Simulation summary

According to HSE06, a (010)-oriented surface of Zn3CdS3Te [#8] (7.9 Å film) has a valence band maximum below the vacuum level of 6.25 eV.
According to HISS, a (010)-oriented surface of Zn3Cd2S4Se [#44] (7.9 Å film) has a valence band maximum below the vacuum level of 6.46 eV.
At the HSE06 level, a (110)-oriented film of TiNaCs2Br6 (about 8 Å thick, with Cl for the outermost Br) shows a valence band maximum below the vacuum level of 5.81 eV.
According to r²SCAN, a (11-20)-oriented surface of Al4ZnAs4Se [#160] (6.0 Å film) has a valence band maximum below the vacuum level of 5.54 eV.
According to BEEF-vdW, a 2D form of Pt2SSe3 [#8] (2 layers) (remark: doubtful) has a valence band maximum below the vacuum level of 5.69 eV.
At the HISS level, a (001)-oriented surface of BiAuO2 [#11] (11.8 Å film) shows a valence band maximum below the vacuum level of 5.56 eV.
At the PBEsol level, a (001)-oriented surface of SnLi2F6 [#136] (4.6 Å film) shows a valence band maximum below the vacuum level of 8.69 eV.
According to HSE06, a (11-20)-oriented surface of Cu2CaSrP2 [#164] (4.0 Å film) has a valence band maximum below the vacuum level of 3.86 eV.
According to HSE06+D3, a sheet of Hf3S2Se2Te2 [C2] (1 layer) has a valence band maximum below the vacuum level of 5.81 eV.
According to HSE06, a (11-20)-oriented surface of Sc2SiSe [#166] (3.8 Å film) has a valence band maximum below the vacuum level of 4.66 eV.
At the HSE06 level, a (100)-oriented surface of ZnCdMg2Se4 [#121] (11.8 Å film) shows a valence band maximum below the vacuum level of 6.65 eV.
According to PBEsol, a (110)-oriented surface of MgBa2SeO6 [#225] (11.2 Å film) has a valence band maximum below the vacuum level of 5.54 eV.
At the r²SCAN level, a (100)-oriented surface of AlGaSrSe4 [#125] (15.3 Å film) shows a valence band maximum below the vacuum level of 6.34 eV.
According to v2-sregTM, a (11-20)-oriented surface of AlB3P2As2 [#156] (5.1 Å film) has a valence band maximum below the vacuum level of 5.40 eV.
According to HSE06, a (110)-oriented surface of MoTaO4 [#109] (9.7 Å film) has a valence band maximum below the vacuum level of 5.47 eV.
According to HSE06, a (100)-oriented surface of GaIn2P2As [#119] (8.2 Å film) has a valence band maximum below the vacuum level of 5.43 eV.
At the rev-vdW-DF2 level, a 2D form of AlTe [#12] (2 layers) shows a valence band maximum below the vacuum level of 5.15 eV.
At the PBEsol+U level, a (100)-oriented surface of ZnSr2NAs [#11] (13.0 Å film) shows a valence band maximum below the vacuum level of 2.26 eV.
At the LDA level, a sheet of Hf3Zr2S4Se6 shows a valence band maximum below the vacuum level of 6.02 eV.
At the MS-B86bl level, a (001)-oriented film of Sr2SbBr (about 10 Å thick ({100} on the underlying cubic axes), with Bi for the outermost Sb) shows a valence band maximum below the vacuum level of 3.71 eV.
According to HSE06, a 2D form of MoWSnS6 has a valence band maximum below the vacuum level of 6.25 eV.
At the HSE06 level, a (001)-oriented surface of WRh2O6 [#136] (4.5 Å film) (remark: doubtful: this k-mesh is coarse for a metal) shows a valence band maximum below the vacuum level of 5.67 eV.
According to LDA, the (110) surface of K2GeF6 [Fm-3m] (11.6 Å film) has a valence band maximum below the vacuum level of 8.85 eV.
At the r²SCAN level, the (11-20) surface of BaIrAlO6 [P312] (5.1 Å film) shows a valence band maximum below the vacuum level of 6.19 eV.
According to r²SCAN, the (110) surface of Rb2TeSe2 [Cmc21] (19.0 Å film) has a valence band maximum below the vacuum level of 4.09 eV.
According to r²SCAN, a (100)-oriented surface of NbAlO4 [#109] (9.7 Å film) has a valence band maximum below the vacuum level of 7.60 eV.
According to PBEsol, a (100)-oriented surface of BiSr4Br5 [#12] (9.2 Å film) has a valence band maximum below the vacuum level of 3.43 eV.
According to rSCAN, a (010)-oriented surface of Si2GeN4 [#11] (4.4 Å film) has a valence band maximum below the vacuum level of 6.14 eV.
At the HSE06 level, a 2D form of ZrHfS6 (remark: doubtful) shows a valence band maximum below the vacuum level of 6.55 eV.
According to PBEsol, a (101)-oriented surface of Cs2TeCl4Br2 [#139] (12.2 Å film) has a valence band maximum below the vacuum level of 5.92 eV.
At the r²SCAN level, a (010)-oriented surface of Al2InN3 [#9] (9.7 Å film) shows a valence band maximum below the vacuum level of 5.31 eV.
At the HSE12s level, Tl on the Cd site (Tl(Cd)) in a sheet of CdBr2 (1 in 12) shows a valence band maximum below the vacuum level of 6.73 eV.